Computed values

formula, case, functional, remark, result
SiO2 on Si(001), "Si dangling bond (backed by three Si, a centre of the Pb family) near the interface, 0.9 Å into the Si from interface 1, total charge +1, reaction: Si-H + H in a bond of the channel → bare Si + H2", r2SCAN + transition-state theory with a kT/h prefactor, one path at one site in one model; the H2 is bound to the site; may include a change elsewhere in the stack; the same calculation in HSE06 missed its lab check, log10 of the ZPE-corrected forward rate constant in s⁻¹ at 125 °C 0.3; log10 of the ZPE-corrected forward rate constant in s⁻¹ at 400 °C 5.7; log10(k_rev/s⁻¹) with zero-point energy correction at 125 °C 10.9; log10(k_rev/s⁻¹) with zero-point energy correction at 400 °C 12.0
second transition state in the aqueous cleavage of the B-O bond of B(OH)2-OSi(OH)3 (a cluster model of borosilicate glass) by water (helped by H3PO4), "3 further explicit waters, etchant at 1 mol/L, associative path; at this point: 2 H transfers", B3LYP-D4/C-PCM, -, internuclear distance of the scissile B–O bond to the leaving group 1.615 Å; abs(ν_imag) 473 cm⁻¹
amorphous indium gallium oxide with an atomic In:Ga ratio of 2:1, "O atom (bonded to 3 In and 1 Ga; 2.66 Å from the defect) at an O vacancy (charge +2; the missing O was bonded to 1 In and 2 Ga; nearest metals Ga at 2.1 Å, In at 2.4 Å, Ga at 2.6 Å, In at 3.3 Å and In at 3.3 Å)", LAK on r2SCAN geometries, such values missed their lab check; a learned potential made the glass, electric quadrupole coupling constant C_Q of the O-17 nucleus -2.49 MHz
β-Si3N4(0001) with 6.0 NH2 and 6.0 NH per nm², "band of the rock of NH2 bonded to Si (2 modes per cell) at the reacting site before the step N-H* + Si(nPr)Cl3 → N-Si(nPr)Cl2* + HCl, 1.5 nm² cell", r2SCAN+rVV10, "such values missed their lab check in r2SCAN+rVV10; less sure, as it couples to atoms that were held", ω_harm (lowest mode of the band) 850 cm⁻¹; harmonic wavenumber of the highest mode in the band 856 cm⁻¹
α-quartz SiO2, "C substituting for O paired with Ga substituting for Si, charge -1, spin 1, about C1 symmetry, nucleus: O with 1 Si at 1.57 Å and 1 Ga at 1.82 Å, 2.97 Å from the atom with the most spin", PBEsol on HSE06 geometries, -, isotropic ¹⁷O hyperfine constant A_iso -11.6 MHz; anisotropic ¹⁷O hyperfine coupling constant b (A∥ = a + 2b) -1.83 MHz; ¹⁷O NQCC -4.27 MHz; N↑ − N↓ in the atom's Voronoi cell 0.028 electrons
"slab model of the orthorhombic Pca21 Hf0.5Zr0.5O2 (100) surface (free-standing, 4 cation layers)", "[001] polar axis, Hf and Zr on alternating atomic planes, H2O adsorbed on both surfaces at 2 per 26 Å² each", PBEsol on r2SCAN+rVV10 geometries, not checked against measurements; sensitive to the arrangement of H, electron potential energy in vacuum outside the positive polar surface minus that outside the negative one -0.34 eV
Al adatom on Al/Pt-terminated fluorite PtAl2(110), unreconstructed surface, DFT (r2SCAN), not checked against measurements; this ideal face wouldn't be stable in equilibrium, "effective formation energy (stoichiometric bulk reference, 300 °C) -0.45 eV"
monoclinic ZrO2, "H interstitial, charge 0, spin 1/2, about C1 symmetry, nucleus: O with 4 Zr at 2.15 to 2.24 Å, 2.2 Å from the atom with the most spin", hybrid DFT (HSE06), this charge is never the stable one, isotropic ¹⁷O hyperfine constant A_iso 0.24 MHz; anisotropic ¹⁷O hyperfine coupling constant b (A∥ = a + 2b) -2.70 MHz; ¹⁷O NQCC -0.78 MHz; EFG asymmetry parameter η 0.51; N↑ − N↓ in the atom's Voronoi cell 0.036 electrons; integrated p spin density inside the atomic PAW sphere 0.004 electrons
low-density amorphous structure of InGaZnO4 at 5.24 grams per cubic centimetre, "O atom (neighbours Ga at 1.83 Å (which has 4 O), Ga at 1.89 Å (4 O), Zn at 1.94 Å (4 O)), quenched, defect-free, sample ID 4, 1 eV broadening applied, energy calibrant: measured ZnO peak", r2SCAN with half a core hole, not checked against measurements; a learned potential made the glass, peak absorption cross section at the oxygen K edge (1st peak out of 2) 1.29 Mb; O K-edge XAS intensity at the top of peak 2 of 2 (as a cross section) 1.12 Mb
the reaction chd* → cyclo[CH2CHCHCHCHCH]* + H* on Si-terminated tetragonal WSi2(112), "chd: 1,3-cyclohexadiene", r2SCAN+rVV10//rev-vdW-DF2, the same calculation in rev-vdW-DF2 missed its lab check, "activation energy from the adsorbed reactant 1.50 eV; transition-state level on the energy profile, with the gas-phase reactant as zero -0.82 eV"
supported Ir_3 cluster on a single layer of MoTe2, "minimum-energy configuration found, non-reacted with the surface", DFT-PBEsol, the same calculation in r2SCAN+rVV10 missed its lab check; rests on an intact structure that is metastable against reacting with the surface, cluster binding energy per atom vs. separated adatoms on the surface (positive = bound) 0.81 eV; detachment energy of one atom to an isolated adatom 1.95 eV; formation energy per metal atom (reference: bulk metal) 3.30 eV; binding energy per atom relative to free atoms (positive = bound) 5.07 eV
fcc Cu Σ9 (221)[1-10] symmetrical tilt grain boundary with Si impurity, 1 solute atom per 0.77 nm², RPBE, only its sign in r2SCAN was checked against measurements, "Rice-Wang strengthening energy per solute atom (positive = strengthening, negative = embrittling), solute in its most stable site on either fracture surface -0.05 eV"
free-standing (210)-cut slab of Pbca TiO2 (brookite) containing 6 layers of metal atoms, "indexing cell: 9.2 × 5.4 × 5.1 Å, adsorbates: none", r2SCAN on r2SCAN+rVV10 geometries, not checked against measurements; these methods wrongly put other TiO2 phases below rutile, relative energy E_rel (bulk P42/mnm rutile = 0) 146.6 meV per cation; energy of the parent bulk crystal relative to bulk rutile (P42/mnm) -28.7 meV per cation
bare RuAl (110) substrate, "C atom (bonded to 2 H and 2 C) of intact adsorbed (2,4-dimethylpentadienyl)(ethylcyclopentadienyl)ruthenium, adsorbed at a surface density of 1.00 × 10¹⁴ per cm²", RPBE ΔSCF on r2SCAN+rVV10 geometries, "its lab check passed, but had no case like this; partly dissociated, with a bond stretched by over 18%", C 1s core-electron binding energy (CEBE) from E_F on a scale anchored to one measured line 284.85 eV
the reaction CHOH* → COH* + H* on Ir(211), -, RPBE//rev-vdW-DF2, not checked against measurements, "reaction energy relative to isolated adsorbed species, without coadsorbate interactions -0.55 eV"
InF3···Si2H6 precursor complex on the gas-phase silylation pathway to In(SiH3)F2 + SiH3F, in the singlet electronic state, r2SCAN-D4//ωB97X-D3(BJ), not checked against measurements, relative enthalpy at 298 K (vs. separated reactants) -42.2 kJ/mol
gaseous WBr4⁻, "quartet, anion of: tungsten tetrabromide", ωB97X-D3(BJ), -, Hirshfeld charge on W 0.19 e; Hirshfeld (stockholder) charge of each Br atom -0.30 e; Hirshfeld spin density on W 2.44; Hirshfeld spin population ρ_spin of each Br 0.14
Ge(110) surface with each topmost Ge atom bonded to one H atom, "etch step (*Ge)(*GeH)2GeCl + HCl(g) → (*Ge)(*GeH)GeCl2 + *GeH2 (HCl breaking the Ge-Ge chain bond), 1.36 nm² surface cell", HSE06-D3(BJ)//r2SCAN+rVV10, not checked against measurements, energy change on forming the product from the separated reactants 1.02 eV
bare (0001)-oriented cobalt surface, "ordered monolayer of the phosphonic acid C11H23O3P (R-PO(OH)2 → RPO3H* + ½ H2, R = undec-10-enyl), molecules packed at 4.76 per nm², 1 to a cell", optB88-vdW on rev-vdW-DF2 geometries, this kind of calculation missed its lab check; such changes were mostly too negative; noisy by about 0.05 eV, work function change upon coating -1.29 eV
gaseous CHClBr, name: bromochloromethyl radical, binary-encounter-Bethe (BEB) theory on Hartree-Fock orbitals with an ωB97M-V threshold, not checked against measurements, total electron impact ionisation cross-section at 10 eV 0.165 Å²; total electron impact ionisation cross-section at 12 eV 0.423 Å²; total electron impact ionisation cross-section at 15 eV 1.56 Å²; total electron impact ionisation cross-section at 20 eV 3.69 Å²; total electron impact ionisation cross-section at 30 eV 6.57 Å²; total electron impact ionisation cross-section at 50 eV 8.82 Å²
"zinc-blende SiC (3C, F-43m) with 3.7% Sn substitution on the Si sublattice (1.8×10²¹ dopants/cm³)", "periodic neutral impurities, r2SCAN lattice of the undoped host, spin-orbit coupling neglected", TASK on r2SCAN geometries, not checked against measurements, change in energy with doping of the lowest level arising from valence band edge splitting -0.559 eV; SW of the lowest VBM sublevel 9 %; ΔE on doping of the 2nd-lowest split VBM level 0.061 eV; spectral weight in the next-to-lowest level arising from valence band edge splitting 88 %
tetragonal P42/nmc Hf0.5Zr0.5O2 with Sr substituting 6.25% of the cation sites and charge-compensating vacancies on 3.12% of the O sites, "epitaxial constraint: polar phase (111), biaxial strain 0%, orientation of lowest energy for this phase, 1 SQS, Hf15Zr15Sr2O62", DFT-PBEsol, "the same calculation in r2SCAN+rVV10 missed its lab check; the tetragonal cell is distorted, and is tetragonal only on average", "ε_r^S (static, mean) 35.6; zero-frequency out-of-plane permittivity, strain-clamped, with the fourfold axis roughly 55° from the film normal 37.6; ε_min^S (static, smallest principal value) 26.2; intermediate principal static dielectric constant at constant strain 37.8; greatest principal value of the static relative permittivity tensor at zero strain change 43.0"
amorphous Ga-Zn oxide (Ga:Zn = 1:1), "O atom (neighbours Ga at 1.83 Å (which has 4 O), Ga at 1.86 Å (4 O), Zn at 2.06 Å (4 O); 2.62 Å from the defect) at interstitial H (charge 0; as H on metal; nearest metals Zn at 1.7 Å, Zn at 2.0 Å, Ga at 3.0 Å, Ga at 3.1 Å and Ga at 3.1 Å)", DFT (r2SCAN), a learned potential made the glass; this form is never the stable one in HSE06, local s spin magnetization inside the PAW sphere 0.004 electrons; p component of the local spin magnetization in the PAW sphere 0.081 electrons
amorphous indium gallium oxide with an atomic In:Ga ratio of 1:5, "O atom (bonded to 3 Ga; 3.57 Å from the defect) at interstitial H (charge -1; as a hydroxyl; nearest metals Ga at 2.4 Å, Ga at 2.7 Å, In at 2.7 Å, Ga at 2.9 Å and Ga at 3.6 Å)", LAK on r2SCAN geometries, "such values missed their lab check; a learned potential made the glass; metals trap two of the electrons, and in HSE06 such forms are almost never as stable as charge +1; includes a lasting rearrangement of the glass", electric quadrupole coupling constant C_Q of the O-17 nucleus 4.13 MHz